Simulation summary

r2SCAN+rVV10 predicts that the cesium cadmium telluride Cs$_{2}$Cd$_{3}$Te$_{4}$ (Ibam, no. 72) has a valence-band separation E$_{v1}$ − E$_{v2}$ of 0.03 eV.
r2SCAN+rVV10 gives RbAgBrF (P-6m2, no. 187) a valence-band separation E$_{v1}$ − E$_{v2}$ of 1.38 eV.
r2SCAN+rVV10 gives Rb4PbU3S12 (Im-3m) a valence-band separation E$_{v1}$ − E$_{v2}$ of 0.00 eV.
r2SCAN+rVV10 gives the rubidium rhenium selenide Rb$_{2}$Re$_{3}$Se$_{6}$ (C2/c, no. 15) a valence-band separation E$_{v1}$ − E$_{v2}$ of 0.00 eV.
r²SCAN predicts that the zirconium titanium cobalt antimonide ZrTiCo$_{2}$Sb$_{2}$ (Pm, no. 6) has a valence-band separation E$_{v1}$ − E$_{v2}$ of 0.00 eV.
r2SCAN+rVV10 predicts that K$_{8}$As$_{2}$Te (Immm, no. 71) has a valence-band separation E$_{v1}$ − E$_{v2}$ of 0.00 eV.
r²SCAN gives ordered LiTe$_{0.5}$S$_{1.5}$ (P2$_{1}$/c, no. 14) a valence-band separation E$_{v1}$ − E$_{v2}$ of 0.24 eV.
r2SCAN+rVV10 gives C$_{19}$H$_{12}$BrN$_{3}$O$_{2}$ (P-1, no. 2) a valence-band separation E$_{v1}$ − E$_{v2}$ of 0.35 eV.
r²SCAN gives KLiSeF$_{6}$ (P312, no. 149) a valence-band separation E$_{v1}$ − E$_{v2}$ of 2.23 eV.
r²SCAN gives the lanthanum vanadium oxide LaV$_{3}$O$_{9}$ (C222$_{1}$, no. 20) a valence-band separation E$_{v1}$ − E$_{v2}$ of 0.00 eV.
r²SCAN gives the magnesium zinc phosphide Mg$_{2}$ZnP$_{2}$ (P3m1, no. 156) a valence-band separation E$_{v1}$ − E$_{v2}$ of 0.01 eV.
r2SCAN+rVV10 gives the sodium terbium actinium selenide Na$_{2}$TbAcSe$_{4}$ (P2/m, no. 10) a valence-band separation E$_{v1}$ − E$_{v2}$ of 0.01 eV.
r²SCAN predicts that SnP4O11 (Cmce) has a valence-band separation E$_{v1}$ − E$_{v2}$ of 0.00 eV.
r²SCAN predicts that the holmium zinc sulfide Ho$_{2}$ZnS$_{4}$ (Pnma, no. 62) has a valence-band separation E$_{v1}$ − E$_{v2}$ of 0.00 eV.
r²SCAN predicts that CsNdP4O12 (P21/c) has a valence-band separation E$_{v1}$ − E$_{v2}$ of 0.00 eV.
r²SCAN gives TlAsF$_{4}$ (C2, no. 5) a valence-band separation E$_{v1}$ − E$_{v2}$ of 0.86 eV.
r²SCAN predicts that Na$_{2}$PdTeO$_{6}$ (P-31c, no. 163) has a valence-band separation E$_{v1}$ − E$_{v2}$ of 0.00 eV.
r²SCAN gives stannite CuZn$_{2}$GaS$_{4}$ a valence-band separation E$_{v1}$ − E$_{v2}$ of 0.02 eV.
r2SCAN+rVV10 predicts that Ba3Sn2S7 (P21/c) has a valence-band separation E$_{v1}$ − E$_{v2}$ of 0.00 eV.
r²SCAN predicts that HfNiPb (F-43m) has a valence-band separation E$_{v1}$ − E$_{v2}$ of 0.00 eV.
r²SCAN predicts that Pb(SCN)Cl (Pnma, no. 62) has a valence-band separation E$_{v1}$ − E$_{v2}$ of 0.10 eV.
r2SCAN+rVV10 predicts that the cesium silver yttrium chloride CsAg$_{2}$YCl$_{6}$ (R3, no. 146) has a valence-band separation E$_{v1}$ − E$_{v2}$ of 0.00 eV.
r²SCAN predicts that Na8ZrSi6O18 (R-3m) has a valence-band separation E$_{v1}$ − E$_{v2}$ of 0.00 eV.
r2SCAN+rVV10 predicts that the potassium erbium magnesium chloride KErMgCl$_{6}$ (P-31c, no. 163) has a valence-band separation E$_{v1}$ − E$_{v2}$ of 0.00 eV.
r2SCAN+rVV10 predicts that the sodium tin tantalum selenide Na$_{3}$Sn$_{2}$TaSe$_{6}$ (C2/m, no. 12) has a valence-band separation E$_{v1}$ − E$_{v2}$ of 1.58 eV.
r²SCAN predicts that the calcium tungsten oxide CaWO$_{4}$ (P2$_{1}$/c, no. 14) has a valence-band separation E$_{v1}$ − E$_{v2}$ of 0.03 eV.
r²SCAN predicts that the lead aluminum fluoride Pb$_{3}$Al$_{2}$F$_{12}$ (P2$_{1}$/c, no. 14) has a valence-band separation E$_{v1}$ − E$_{v2}$ of 0.00 eV.
r2SCAN+rVV10 gives C$_{4}$H$_{3}$Cl$_{2}$NS (P2$_{1}$/c, no. 14) a valence-band separation E$_{v1}$ − E$_{v2}$ of 0.00 eV.
r²SCAN gives the calcium niobium oxide Ca$_{2}$Nb$_{2}$O$_{7}$ (P2$_{1}$, no. 4) a valence-band separation E$_{v1}$ − E$_{v2}$ of 0.00 eV.
r²SCAN predicts that diaspore (AlO(OH)) has a valence-band separation E$_{v1}$ − E$_{v2}$ of 0.13 eV.
r2SCAN+rVV10 predicts that RbCuGa2Cl8 (P-3) has a valence-band separation E$_{v1}$ − E$_{v2}$ of 0.00 eV.
r²SCAN gives the silver vanadium fluoride Ag$_{2}$VF$_{7}$ (C2/c, no. 15) a valence-band separation E$_{v1}$ − E$_{v2}$ of 0.27 eV.